First-principles data

SiMeCl3 adsorbed on Si(111), with one H on each top Si atom, coverage 0.87 per nm², intact by HSE06-D3//r2SCAN+rVV10 (remark: not checked against measurements) → adsorption energy (negative if bound) -0.41 eV
Si₂H₆ adsorbed on bare Ti-terminated TiN(111), coverage 1.08 per nm², intact by rev-vdW-DF2 (remark: the same calculation in r2SCAN+rVV10 missed its lab check; at best metastable, as a reacted form is lower in r2SCAN+rVV10) → adsorption energy (negative if bound) -1.90 eV
PH₃ adsorbed on fluorinated wurtzite ZnO(0001), with 5.6 bridging F per nm², coverage 0.92 per nm², intact by rev-vdW-DF2//r2SCAN+rVV10 (remark: not checked against measurements; the slab has an unscreened polarization field; a bond of the surface opens) → adsorption energy (negative if bound) -0.83 eV
SiH2Cl2 adsorbed on Ni/Si-terminated NiSi(111) precovered with 2.6 PF3 per nm², 1.16 nm² cell by r2SCAN+rVV10//rev-vdW-DF2 (remark: the same calculation in rev-vdW-DF2 missed its lab check on clean surfaces) → adsorption energy E_ads (negative = bound) -0.43 eV, change in adsorption energy relative to the clean surface (positive = weaker binding) -0.01 eV
Ir(acac)(CO)₂ coadsorbed with preadsorbed O (7.7 per nm²) on Ir(211), 1.82 nm² cell, acac: acetylacetonate by RPBE//rev-vdW-DF2 (remark: the same calculation in rev-vdW-DF2 missed its lab check on clean surfaces; an adsorbed state may be short-lived; it may split as it lands) → adsorption energy E_ads (negative = bound) 1.96 eV, change in adsorption energy relative to the clean surface (positive = weaker binding) 3.93 eV
RuCp2 adsorbed on bare zinc-blende ZnS(110), coverage 0.82 per nm², intact by RPBE-D3//r2SCAN+rVV10 (remark: the same calculation in r2SCAN+rVV10 missed its lab check) → adsorption energy (negative if bound) -0.63 eV
SiCl₄ adsorbed on (112)-oriented, Si-terminated tetragonal WSi₂ after prior adsorption of 7.2 N atoms/nm², 1.24 nm² cell by RPBE//rev-vdW-DF2 (remark: the same calculation in rev-vdW-DF2 missed its lab check on clean surfaces; the surface itself rearranges) → adsorption energy E_ads (negative = bound) 0.28 eV, change in adsorption energy relative to the clean surface (positive = weaker binding) 0.06 eV
fluorinated α-Al₂O₃(11̄02) (8.2 nm⁻² terminal F, 8.2 nm⁻² bridging F) with adsorbed BCl₃, coverage 0.82 per nm², intact by ωB97M-V//r2SCAN+rVV10 (remark: not checked against measurements; the surface is metastable, as it has a lower form; a bond of the surface opens) → adsorption energy (negative if bound) -0.72 eV
adsorbed SiH₂Cl₂ on a bare monoclinic ZrO₂ (001) surface, coverage 0.93 per nm², intact by RPBE-D3//r2SCAN+rVV10 (remark: not checked against measurements; the surface is metastable, as it has a lower form; at best metastable, as a reacted form is lower in r2SCAN+rVV10; a bond of the surface opens) → adsorption energy (negative if bound) -1.43 eV
Rh(acac)(cod) adsorbed on Rh(211) precovered with 4.5 Si per nm², 1.78 nm² cell, acac: acetylacetonate, cod: 1,5-cyclooctadiene by RPBE//rev-vdW-DF2 (remark: the same calculation in rev-vdW-DF2 missed its lab check on clean surfaces) → adsorption energy E_ads (negative = bound) -0.20 eV
cyclo[CH(CH3)CH2CH2CH2CH2] adsorbed on Si-terminated HfSi(210) (axes b < c < a) by RPBE//rev-vdW-DF2 (remark: the same calculation in rev-vdW-DF2 missed its lab check) → adsorption energy E_ads (negative = bound) 0.29 eV, formation energy with CH₄(g) and H₂(g) as reference states 5.14 eV
HCl adsorbed on Si-terminated NiSi₂(111) precovered with 8.7 Cl per nm², 1.15 nm² cell by rev-vdW-DF2 (remark: this method missed its lab check on clean surfaces; the surface itself rearranges) → adsorption energy E_ads (negative = bound) -0.17 eV, change in adsorption energy relative to the clean surface (positive = weaker binding) 0.03 eV